Simulation summary

With r²SCAN+rVV10, we obtain for TlScO₂ (R3̄m) a cell volume per atom of 14.4 Å^3/atom.
Calculations on LaEuSb (I4/mmm) with r²SCAN+rVV10 yield a magnetization M of 2.87 Bohr magnetons per atom.
With DFT (r2SCAN), we obtain for Ti₂Ga₂C (R3̄m) a magnetization M of 0.00 Bohr magnetons per atom.
Calculations on a 20 µm thick 3C-C layer with a doping concentration of 2 × 10¹⁵ cm⁻³ with PBE bands corrected to HSE06 with PBE electron-phonon scattering, in energy-diffusion and device equations yield a reverse breakdown voltage VBR of 3640 V.
Calculations on aluminum-doped 4H-SiC with a doping concentration of 10^20.26 cm⁻³, annealed at 1200 °C after growth at 1700 °C, an anion share of 1 and a hydrogen pressure of 10^−1 bar with VASP (PBEsol with hybrid band edges) (remark: hydrogen from H2 or its compound with the anion, whichever gives it the lower chemical potential; in holes, at the solubility limit) yield a log10 of the maximum achievable doping in cm⁻³ of 17.19.
With r²SCAN, against HSE06's band edges, we obtain for the Sc(Si) defect in AlSi₃₈BC₃₈N₂ (Pm) an acceptor ionization energy of 0.60 eV and an energy separation between the deepest defect level and the nearest band edge of 0.60 eV.
With DFT (r2SCAN), we obtain for the (100) surface of NdPt4Ge12 (Im-3) an E_surf of 0.99 J/m2.
Calculations on Ni₃OsP₂ (P4̄m2) with DFT (r2SCAN) yield a magnetization M of 0.00 Bohr magnetons per atom.
Calculations on MgO: MgO with 1 C and 2 O added, and 2 Mg removed, in charge state −2, structure 45e8af with our DFT code (PBEsol) yield an energy referenced to the starting point of -3.24 eV.
Calculations on LiPtInSn (110) (F4̄3m) with r²SCAN+rVV10 yield an E_surf of 0.55 J/m2.
Calculations on Yb₂Pd₂Cd (110) (P4/mbm) with r²SCAN+rVV10 yield an E_surf of 1.35 J/m2.
Calculations on SmNiPdP₂ (I4̄m2) with DFT (r2SCAN) yield a ρ of 8.01 g/cm^3, an energy relative to the most stable decomposition products of 66 meV atom⁻¹ and a density of states at the Fermi level of 0.30 per eV per atom.
With DFT (r2SCAN), we obtain for AlB₂ (P6/mmm) an E_f of -0.04 eV atom⁻¹. Experimentally, it has a formation enthalpy of -67 kJ/mol (hexagonal).
With r²SCAN+rVV10, we obtain for MgGaCl₃ (R3̄) a ρ of 2.61 g/cm^3, an energy relative to the most stable decomposition products of 99 meV atom⁻¹ and an atomization energy per atom of 3.37 eV atom⁻¹.
Calculations on SnCl₄ (P2₁/c) with r²SCAN+rVV10 yield a magnetization M of 0.00 Bohr magnetons per atom.
Calculations on MoS₂–WS₂ alloy (30% WS₂) doped with Nb to 10^20.7 cm⁻³, grown at 1100 °C, anion share 0.88 and a hydrogen partial pressure of 10^−4 bar, with a post-growth anneal at 675 °C with VASP (PBEsol with hybrid band edges) (remark: hydrogen from H2 or its compound with the anion, whichever gives it the lower chemical potential) yield a log10 p (cm^-3) of 20.70, a log10 of the solubility limit in cm⁻³ of 20.55 and a dopant supersaturation of 0.109 eV.